Computed values

- tetragonal Bi<sub>2</sub>Ba<sub>4</sub>O (space group I4mm): mBEEF formation energy per atom -1.63 eV per atom
- trigonal TlSrO<sub>6</sub>Br (space group P312): optB88-vdW formation energy per atom -0.81 eV per atom
- orthorhombic CrBrI<sub>2</sub> (space group Ama2): SevenNet-l3i5 (machine-learned potential) (remark: not the ground state; doubtful: it includes the strain energy of another functional's geometry) formation energy per atom -0.61 eV per atom
- monoclinic BiBa<sub>2</sub>Sb<sub>3</sub>S<sub>8</sub> (space group Cm): MACE-MPA-0+D3(BJ) (machine-learned potential) formation energy per atom -0.91 eV per atom